Computed values

Formula & Space group & System & Theory & Remark & Result \\
\hline
amorphous WO3 & - & reaction W-O + NH3 → W-NH2 + H-O of one molecule with one W-O bond, at one 1.7 Å bond picked as typical, with the attacked W bonded to 5 O, and the leaving O to 1 W & r²SCAN+rVV10 & a learned potential made the glass; its cells are open ones, with large voids & zero-point correction to the energy of the molecule beside the bond before it reacts (relative to the free gas and the empty glass) 0.14 eV \\
reaction IrO(EtCp)* → IrO* + (EtCp)* on Ir(100) & - & - & RPBE//rev-vdW-DF2 & an adsorbate's ring lies on the surface, and has nearly left its metal & activation barrier from the adsorbed reactant 0.23 eV \\
dinickel silicide & Pnma & unsupported Ø 0.76 nm nanowire with [001] axial orientation, made, periodic Ni$_{20}$Si$_{10}$ cell of 30 atoms, current parallel to the wire, at 300 K & RPBE on rescaled r²SCAN geometries & not checked against measurements & ballistic conductance 2.33 G₀; ballistic conductance per cross-sectional area 0.381 ×10¹⁵ S/m²; ratio to the bulk's ballistic conductance per area 0.647; ratio to the bulk's conductivity (at the same constant relaxation time) 0.284; share of the ballistic conductance in the majority spin channel 53 % \\
chlorine transfer from adsorbed SiClF$_{3}$ to the Si-terminated HfSi(210) surface (b < c < a setting) to form adsorbed SiF$_{3}$ & - & - & RPBE//rev-vdW-DF2 & the reactant is unbound in this method, so this means little & activation barrier from the adsorbed reactant 0.39 eV \\
α-quartz silicon dioxide & P3$_{2}$21 & point defect Re$_\text{Si}$, charge 0, spin 1/2, about C2 symmetry, nucleus: O with 2 Si at 1.61 Å, 3.89 Å from the atom with the most spin, mean of 2 alike & r²SCAN on HSE06 geometries & - & quadrupole coupling eQVzz/h of ¹⁷O -5.24 MHz; net spin on the atom (in its Voronoi cell) 0.001 electrons \\
a-Ta$_{2}$O$_{5}$ between two TiN(001) contacts (5.2 extra O/nm²) & - & N atom (bonded to 4 Ti at 1.95 to 2.04 Å; 2.8 Å from the defect's centre; in the electrode's outer plane) at interstitial O (1.8 Å into the amorphous Ta2O5 from the electrode's outer plane) in a stack & LAK ΔSCF on r²SCAN geometries & atoms' shifts narrowly missed their lab check; one small model of the interface; includes a wider rearrangement of the stack; atoms move off their sites & core-level N 1s binding energy (from the Fermi level, calibrated to one measured line) 395.78 eV; core-level N 1s binding-energy shift (relative to the mean line inside the electrode without the defect) -1.43 eV \\
F-covered AlN(0001) (3 F per 4 topmost Al) & - & surface F atom (bonded to Al; 0.1 Å below the adsorbate-free surface's top heavy atom; F-Al 1.68 Å) beside intact adsorbed SiH4, coverage 1.00 × 10¹⁴ cm⁻² & r²SCAN ΔSCF on r²SCAN+rVV10 geometries & its lab check passed, but had no case like this; the slab has an unscreened polarization field; the slab's own field lowers the top's lines by roughly 0.55 eV against the substrate's; a bond of the surface opens & core-level F 1s binding energy (from the vacuum level of the adsorbate-free surface, calibrated to one measured line) 690.74 eV \\
1L-GaS on polar 1L-CuGaP$_{2}$Se$_{6}$ & - & √3×√3/1×1 supercell, twist angle 30°, polar layer strained to match, its polarization pointing toward GaS, which is on its Cu side & r²SCAN+rVV10 & not checked against measurements & valence band maximum relative to the vacuum above (at Γ in the supercell's folded zone) -5.453 eV; share of the valence band maximum on layer 1 from the bottom 100 %; share of the valence band maximum on layer 2 from the bottom 0.00 %; conduction band minimum relative to the vacuum above (at Γ in the supercell's folded zone) -4.103 eV; share of the conduction band minimum on layer 1 from the bottom 92 %; share of the conduction band minimum on layer 2 from the bottom 8 % \\
a-In–Ga–Zn–O with cation ratio In:Ga:Zn = 4:1:1 & - & Ga atom (bonded to 4 O; to 5 O without the defect; 3.75 Å from the defect) at interstitial H (charge -1; as H on metal; nearest metals In at 1.8 Å, In at 2.1 Å, Zn at 3.0 Å, In at 3.1 Å and In at 3.4 Å) & HSE06 on r²SCAN geometries & such values missed their lab check; a learned potential made the glass; usually not the lowest form at this charge & quadrupole coupling C_Q of ⁷¹Ga 22.9 MHz \\
reaction of TiHI$_{3}$ with H$_{2}$ to form TiH$_{2}$I$_{2}$ and HI in the gas phase & - & - & collision-limit rate theory on r²SCAN-D4//ωB97X-D3(BJ) & the same calculation in ωB97M-V missed its lab check on rates; no saddle was found, and the real rate may be far lower; the pair may lose H2 instead & log10 of an upper bound on the rate constant in cm³ molecule⁻¹ s⁻¹ (100 °C, high-pressure limit) -34.5; log10 of an upper bound on the rate constant in cm³ molecule⁻¹ s⁻¹ (200 °C, high-pressure limit) -28.7; log10 of an upper bound on the rate constant in cm³ molecule⁻¹ s⁻¹ (300 °C, high-pressure limit) -25.0; log10 of an upper bound on the rate constant in cm³ molecule⁻¹ s⁻¹ (400 °C, high-pressure limit) -22.3 \\
amorphous Ga$_{2}$O$_{3}$ & - & O atom (bonded to 3 Ga; 3.15 Å from the defect) at an O vacancy with one H 2.6 Å away (charge -1; as H on metal; the missing O was bonded to 4 Ga; the metals nearest to the vacant site are Ga at 1.5 Å, Ga at 1.8 Å, Ga at 2.3 Å, Ga at 2.3 Å and Ga at 3.3 Å) & DFT-r2SCAN & not checked against measurements; a learned potential made the glass; metals trap two of the electrons; without the cell's charged background, about 0.2 eV higher per unit of positive charge; with the core hole its sign may differ & initial-state O 1s binding-energy shift (relative to its element's mean in the defect-free film) -0.20 eV; initial-state O 1s binding-energy shift (relative to the same atom without the defect) -0.10 eV \\
loss of H⁺ from the neutral complex [Au(HSO$_{4}$)(H$_{2}$O)] to give [Au(SO$_{4}$)(H$_{2}$O)]⁻ in water & - & ligand, in any protonation state: sulfate & ωB97M-V/C-PCM//B3LYP-D4 with no outer waters and a literature proton hydration energy & the same calculation in ωB97M-V/SMD missed its lab check & pKa at 25 °C -1.8 \\
gas-phase ligand exchange Rh(acac)(cod) + SiCl$_{4}$ → Rh(cod)Cl + SiCl$_{3}$OC(CH$_{3}$)(CHC(CH$_{3}$)(O)) & - & acac: acetylacetonate, cod: 1,5-cyclooctadiene & r²SCAN-D4//ωB97X-D3(BJ) & not checked against measurements & transition-state enthalpy at 298 K (relative to the separated reactants, singlet path, step 2 of 2) 28.2 kJ/mol \\
single Fe atom adsorbed at a close-packed step of W(110) & - & - & r²SCAN+rVV10 & the slab's magnetism may be an artefact & distance to the nearest W atom (at the step's foot) 2.43 Å; Bader charge (at the step's foot) 0.04 e; magnitude of its Hirshfeld spin moment (at the step's foot) 3.07 μB \\
hafnium orthosilicate & I4$_{1}$/amd & Fe interstitial migration, path: the lowest for long-range travel along one line, charge +3 & DFT-r2SCAN & not checked against measurements & migration barrier 0.33 eV; migration volume (positive if pressure raises the barrier) 0.9 Å³ \\
amorphous In-Ga-O with In:Ga = 1:2 & - & O atom (bonded to 1 In and 2 Ga; to 2 In and 2 Ga without the defect; 3.79 Å from the defect) at an O vacancy holding one H (charge -1; as H on metal; the missing O was bonded to 3 Ga; nearest metals Ga at 2.0 Å, Ga at 2.0 Å, Ga at 2.6 Å, In at 3.2 Å and Ga at 3.3 Å) & DFT-r2SCAN & not checked against measurements; a learned potential made the glass; metals trap two of the electrons, and in HSE06 such forms are almost never as stable as charge +1; without the cell's charged background, about 0.2 eV higher per unit of positive charge; with the core hole its sign may differ & initial-state O 1s binding-energy shift (relative to its element's mean in the defect-free film) -0.48 eV; initial-state O 1s binding-energy shift (relative to the same atom without the defect) -0.06 eV \\
GaAl3P4 & P-43m & Ba on Al's site, an ordered alloy & DD-RSH-CAM & a lower state may be missing; this method missed its lab check & transition level above valence band (+2/+1) 0.36 eV; transition level below conduction band (+2/+1) 2.10 eV; transition level above valence band (+1/0) 0.64 eV; transition level below conduction band (+1/0) 1.82 eV; transition level above valence band (0/-1) 1.18 eV; transition level below conduction band (0/-1) 1.28 eV \\
RhCl(CO)2 adsorbed on Si-terminated MnP-type RhSi(011) (axes b < a < c) precovered with 7.6 CH3 per nm² & - & A = 1.58 nm² & RPBE//rev-vdW-DF2 & the same calculation in rev-vdW-DF2 missed its lab check on clean surfaces; the surface itself rearranges; the layer rearranges into a higher form than its reference, and a lower one may exist; it may split as it lands; the search may have missed a lower arrangement of the layer & change in adsorption energy from the clean surface (positive if weaker) 2.55 eV \\
4H-SiC(0001), with one OH on each top Si atom & - & ordered monolayer of the silanetriol C6H7F9O3Si (O-H* + R-Si(OH)3 → O-Si(OH)2R* + H2O, R = 1H,1H,2H,2H-perfluorohexyl), 3.49 molecules per nm², 2 per cell & BEEF-vdW on rev-vdW-DF2 geometries & not checked against measurements; on the hexagonally stacked one of this polytype's two terraces; the silanes aren't cross-linked & reaction energy per molecule (from the uncoated surface and the gas, negative if favourable) -0.61 eV \\
Al(C$_{2}$H$_{5}$)$_{2}$* + CuI* -> Al(C$_{2}$H$_{5}$)$_{2}$I* + Cu* on Al/Cu-terminated η2 CuAl (001) (lattice parameters b < c < a) & - & - & r²SCAN+rVV10//rev-vdW-DF2 & this method puts whole depositions too far uphill & reaction energy (each species adsorbed separately) 0.41 eV \\
surface-fluorinated rutile-type SnO$_{2}$(110) with an areal F density of 9.3 nm⁻² & - & reaction Sn* + 4 F* + 2 NH3(g) → Sn vacancy + SnF2(NH2)2(g) + 2 HF(g) at a top Sn atom (originally bonded to 5 O and 1 F), cell area 1.29 nm² & r²SCAN+rVV10 & this method missed its lab check on which materials etch; sensitive to the slab's thickness & overall reaction energy per atom removed 6.76 eV \\
amorphous Ga-Zn oxide (Ga:Zn = 5:1) & - & Zn atom (bonded to 5 O; to 4 O without the defect; 2.95 Å from the defect) at interstitial H (charge -1; as a hydroxyl; nearest metals Ga at 2.4 Å, Ga at 2.6 Å, Zn at 2.6 Å, Ga at 2.7 Å and Zn at 2.9 Å) & HSE06 on r²SCAN geometries & such values missed their lab check; a learned potential made the glass; metals trap two of the electrons; includes a lasting rearrangement of the glass; the sign means little, as η is near 1 & quadrupole coupling C_Q of ⁶⁷Zn -20.2 MHz \\
gaseous SiH2(NEt2) & - & name: (diethylamido)dihydridosilicon & binary-encounter-Bethe (BEB) theory on G0W0 levels//ωB97X-D3(BJ) & this method missed its lab check & peak total electron-impact ionization cross section 18.6 Å² \\
diffusion of the pair of substitutional Al and a vacancy on Si sites along the coincidence interface of tetragonal MoSi2(110) with Ti-terminated TiN(111) & - & commensurate 4:9 interface supercell, rotated 0.1°, TiN strained 0.9%/0.6% & RPBE & the same calculation in r2SCAN missed its lab check; an idealized interface & segregation energy from the same defect in bulk MoSi2 (negative if bound) -0.73 eV \\